LaScO3 (lanthanum scandate) [R3c] by r2SCAN => heat of formation -3.81 eV atom⁻¹
Ni5CaGe3 [Cmcm] by r2SCAN => atomic volume 14.5 A^3/atom